Calculations on a substitutional Al at a Si dangling-bond site with two C and one N back bonds near the nitrided SiO₂/4H-SiC(112̄0) interface (distance 0.7 Å from interface 2 into 4H-SiC) with HISS (remark: one site in one model; the same calculation in HSE06 missed its lab check) yield a (0/-1) charge transition level above the VBM of 4H-SiC of 3.60 eV.